{"compound": "Ba3Sr3Ag2Zn", "space_group": "Amm2", "method": "r2SCAN", "E_form [eV atom⁻¹]": -0.1}
{"compound": "Al₂NiY", "space_group": "Cmmm", "method": "r2SCAN", "E_form [eV atom⁻¹]": -0.6}
{"compound": "Ca₂K₂Ge₂O₇", "space_group": "P3̄1m", "method": "r2SCAN", "E_form [eV atom⁻¹]": -2.4}
{"compound": "Fe2Ge", "space_group": "P-3m1", "method": "r2SCAN", "E_form [eV atom⁻¹]": 0.0}
{"compound": "AlZn₅Ag₆", "space_group": "Cmmm", "method": "r2SCAN", "E_form [eV atom⁻¹]": 0.0}
{"compound": "RaLaNiRuO6", "space_group": "I-4", "method": "r2SCAN+U", "E_form [eV atom⁻¹]": -2.3}
{"compound": "Rb3Sc(OH)6", "space_group": "R-3c", "method": "r2SCAN", "E_form [eV atom⁻¹]": -1.7}
{"compound": "C₁₀H₁₀N₄O₂", "space_group": "C2/c", "method": "r2SCAN+rVV10", "E_form [eV atom⁻¹]": -0.2}
{"compound": "Al₃W₂V₄C₃", "space_group": "C2/c", "method": "r2SCAN", "E_form [eV atom⁻¹]": -0.4}
{"compound": "Pd₃MnLa₂As₄", "space_group": "P4̄m2", "method": "r2SCAN", "E_form [eV atom⁻¹]": -1.0}
{"compound": "Ag₄NaBr₆", "space_group": "Amm2", "method": "r2SCAN+rVV10", "E_form [eV atom⁻¹]": -0.6}
{"compound": "GaPt₃O₈", "space_group": "R3̄m", "method": "r2SCAN+rVV10", "E_form [eV atom⁻¹]": -0.8}
{"compound": "RuAs₄", "space_group": "P2₁/c", "method": "r2SCAN", "E_form [eV atom⁻¹]": -0.2}
{"compound": "Zn₄Au₃AgLa₂", "space_group": "P4̄m2", "method": "r2SCAN", "E_form [eV atom⁻¹]": -0.5}
{"compound": "GaCuI₃Br", "space_group": "P1", "method": "r2SCAN+rVV10", "E_form [eV atom⁻¹]": -0.5}
{"compound": "ScCaSi₂", "space_group": "Amm2", "method": "r2SCAN", "E_form [eV atom⁻¹]": -0.6}
{"compound": "Al₂Ir₂Ba", "space_group": "P4/nmm", "method": "r2SCAN", "E_form [eV atom⁻¹]": -0.7}
{"compound": "Pt₂TbSi", "space_group": "Pnma", "method": "r2SCAN", "E_form [eV atom⁻¹]": -1.3}
{"compound": "GaCo₂Zr₂", "space_group": "C2/c", "method": "r2SCAN", "E_form [eV atom⁻¹]": -0.4}
{"compound": "GaCu₅Zr₆", "space_group": "Immm", "method": "r2SCAN", "E_form [eV atom⁻¹]": -0.2}
{"compound": "YBaLiO₃", "space_group": "Cmcm", "method": "r2SCAN", "E_form [eV atom⁻¹]": -3.1}
{"compound": "Al₄AuPd", "space_group": "P4/mmm", "method": "r2SCAN", "E_form [eV atom⁻¹]": -0.6}
{"compound": "InScPbCl₆", "space_group": "P312", "method": "r2SCAN+rVV10", "E_form [eV atom⁻¹]": -1.8}
{"compound": "Ag₄Br₅F₂", "space_group": "C2/m", "method": "r2SCAN+rVV10", "E_form [eV atom⁻¹]": -0.6}
{"compound": "LaCu3Au2", "space_group": "P6/mmm", "method": "r2SCAN", "E_form [eV atom⁻¹]": -0.4}
{"compound": "NpCrRa₂O₆", "space_group": "Fm3̄m", "method": "r2SCAN+U", "E_form [eV atom⁻¹]": -3.1}
{"compound": "C28H28N2O4", "space_group": "P-1", "method": "r2SCAN+rVV10", "E_form [eV atom⁻¹]": -0.1}
{"compound": "PuFeSrN₃", "space_group": "P2₁/m", "method": "r2SCAN", "E_form [eV atom⁻¹]": -0.9}
{"compound": "OsCu₂RbCl₈", "space_group": "P1̄", "method": "r2SCAN+U+rVV10", "E_form [eV atom⁻¹]": -0.9}
{"compound": "Cu₂BiCl₆", "space_group": "C2", "method": "r2SCAN+U+rVV10", "E_form [eV atom⁻¹]": -0.9}
{"compound": "Hf5Sn3S", "space_group": "P63/mcm", "method": "r2SCAN", "E_form [eV atom⁻¹]": -0.8}
{"compound": "Al₄OsAcSi₂", "space_group": "P4/mmm", "method": "r2SCAN", "E_form [eV atom⁻¹]": -0.5}